r2SCAN gives Sc4Au3In (R-3m, rhombohedral) (biaxial ε∥ = -2%, (10-10) plane) a (10-10) out-of-plane strain of 2.210 %.

r2SCAN gives ReB2 (R-3m, rhombohedral) (biaxial ε∥ = +1.6%, (10-10) plane) a (10-10) out-of-plane strain of -0.966 %.

HSE06 gives MgCd2Zn2O5 (R3m, rhombohedral) (biaxial ε∥ = -2%, (10-10) plane) a (10-10) out-of-plane strain of 2.317 %.

r2SCAN predicts that Al5P3Sb2 (R3m, rhombohedral) (biaxial ε∥ = -1.5%, (10-10) plane) has a (10-10) out-of-plane strain of 0.988 %.

HSE06 gives LuCuO2 (R-3m, rhombohedral) (biaxial ε∥ = +1%, (10-10) plane) a (10-10) out-of-plane strain of -0.768 %.

HSE06 gives LaLiSTe (R-3m, rhombohedral) (biaxial ε∥ = -0.75%, (10-10) plane) a (10-10) out-of-plane strain of 0.697 %.

HSE06 predicts that AuCrS2 (R-3m) (+1% biaxial strain in the (10-10) plane) has a (10-10) out-of-plane strain of -0.906 %.

r2SCAN gives delafossite CuAlO2 (R-3m) (+2% biaxial strain in the (10-10) plane) a (10-10) out-of-plane strain of -1.023 %.

r2SCAN predicts that Mg2Cd3S5 (R-3m, rhombohedral) (biaxial ε∥ = -1%, (10-10) plane) has a (10-10) out-of-plane strain of 0.741 %.

r2SCAN gives calcite CaCO3 (R-3c, rhombohedral) (biaxial ε∥ = +1.5%, (10-10) plane) a (10-10) out-of-plane strain of -1.406 %.

r2SCAN predicts that K4ZnSb2 (R-3m, rhombohedral) (biaxial ε∥ = -1%, (10-10) plane) has a (10-10) out-of-plane strain of 0.574 %.